We ran transition-state theory on ωB97M-V//r2SCAN+rVV10 on (cyclopentadienyl)tris(dimethylamido)zirconium adsorbed on a full inhibitor layer of butanethiol (bound by BuSH + OH* → C4H9S* + H2O; 3.3 per nm²), less one molecule per cell, on amorphous HfO2 surface bearing 6.7 OH groups per nm² (10 Pa gas pressure, 1.19 nm² cell) (remark: not checked against measurements; one patch of a glass that a learned potential made; with estimated vibrations) and found that its log10 of the equilibrium site occupancy (fraction of sites) by the intact molecule at 250 °C, neglecting reactions is -5.1.

When the reaction [C2H3O2]* + WF6 → F* + [C2H3O2]WF5* at a full inhibitor layer of acetic acid (bound by AcOH → C2H3O2* + ½ H2; 7.4 per nm²), less one molecule per cell, on clean (110) surface of tungsten (10 Pa gas pressure, 1.48 nm² cell) is calculated with transition-state theory on rev-vdW-DF2//r2SCAN+rVV10 (remark: not checked against measurements; a higher saddle may lie on the way; an unconfirmed saddle; the adsorbed precursor is ionized, so this holds only at about one per cell; with estimated vibrations), the Arrhenius Ea of the reaction from the adsorbed state at 400 °C is 3.04 eV, the log10 k_fwd (k_fwd in s⁻¹, adsorbed reactant) at 400 °C is -11.7 and the log10 of the forward rate per site in s⁻¹ at 400 °C, ignoring the reverse reaction is -16.8.

We ran transition-state theory on optB88-vdW//r2SCAN+rVV10 on the reaction TiBr4 → TiBr3* + Br* at a full inhibitor layer of aniline (bound by aniline → C6H6N* + ½ H2; 5.4 per nm²) on clean (111) surface of copper (10 Pa gas pressure, 1.48 nm² cell) (remark: not checked against measurements; a surface atom is drawn up, over an unknown barrier; from a constrained structure, not a true saddle; the inhibitors move aside, over an unknown barrier; the top may be a constrained point on the way into the layer; the top of the way in, as none of the reaction's own was located; with estimated vibrations) and found that its Arrhenius Ea of the reaction from the adsorbed state at 400 °C is 3.06 eV, its log10 k_fwd (k_fwd in s⁻¹, adsorbed reactant) at 400 °C is -9.9 and its log10 of the forward rate per site in s⁻¹ at 400 °C, ignoring the reverse reaction is -19.6.

When the reaction C7H18NO3Si* + H* → C7H19NO3Si at a full inhibitor layer of (3-aminopropyl)triethoxysilane (bound by APTES + H* → SiC7H18NO2* + C2H6O; 0.9 per nm²) on amorphous Al2O3 surface bearing 7.2 OH groups per nm² (1.11 nm² surface unit cell) is calculated with ωB97M-V//r2SCAN+rVV10 (remark: r2SCAN+rVV10 missed its lab check on layers' densities and losses; one patch of a glass that a learned potential made; the slab has a lower form), the activation energy Ea is 0.87 eV, the largest barrier from any local minimum along the path is 0.98 eV, the reaction energy to the adsorbed products is 0.72 eV, the reaction energy with products at infinite separation is 2.77 eV and the byproduct desorption energy, E_des is 2.05 eV.

When Mo(CO)6 adsorbed on a full inhibitor layer of methanesulfonic acid (bound by MeSO3H → CH3SO3* + ½ H2; 5.6 per nm²), less one molecule per cell, on bare (100) face of TiN (1.78 nm² surface unit cell) is calculated with r2SCAN+rVV10, the shortest adsorbate–surface O–Ti distance (O of the adsorbate, Ti of the surface) is 3.55 Å, the Δz of the precursor's Mo from the undisturbed layer's top heavy atom, positive above it is 2.2 Å and the Bader charge of the adsorbate is -0.02 e.

We ran r2SCAN+rVV10 on H2O adsorbed on a full inhibitor layer of butyl(dimethylamino)dimethylsilane (bound by SiMe2(nBu)(NMe2) + H* → SiC6H15* + C2H7N; 2.1 per nm²) on amorphous SiO2 with 4.1 OH per nm² (1.45 nm² cell) (remark: one patch of a glass that a learned potential made; the slab has a lower form) and found that its change in surface dipole moment per simulation cell upon adsorption (positive when its positive end faces outward) is -0.02 e Å, its zero-point correction to the adsorption energy, ΔE_ZPE is 0.13 eV and its adsorption entropy from harmonic vibrational frequencies at 250 °C and 1 bar is -158 J/(mol K).

We ran optB88-vdW//r2SCAN+rVV10 on (dimethylamino)trimethylsilane adsorbed on θ-TaN(0001), with a full layer of NH in the places of the next N (0.89 nm² cell) (remark: not checked against measurements; a structure isn't fully relaxed; its electronic state is in doubt) and found that its adsorption energy of the intact molecule, negative when bound is -0.77 eV.

When the reaction MoOCl4 → MoOCl3* + Cl* on (0001) surface of ruthenium with all fcc hollow sites occupied by hydrogen atoms (10 Pa gas pressure, 1.01 nm² cell) is calculated with transition-state theory on r2SCAN+rVV10 (remark: this method missed its lab check on sticking probabilities; another reaction may be faster; the saddle may be that of another motion), the log10 of the reverse rate constant in s⁻¹ at 250 °C is 11.0.

We ran optB88-vdW//r2SCAN+rVV10 on the reaction Ru(EtCp)* + H2 → RuH(EtCp)* + H* (with that H on an atom that held the fragment) on amorphous WO3 with 4.1 OH per nm² (a model of tungsten's native oxide), carrying the product of O-H* + Ru(EtCp)(NC4H4) → O-Ru(EtCp)* + pyrrole (1.46 nm² surface unit cell) (remark: not checked against measurements; includes a rearrangement of the surface; one patch of a glass that a learned potential made; the reference surface relaxed to a lower form) and found that its surface reaction barrier starting from the adsorbed state is 1.33 eV.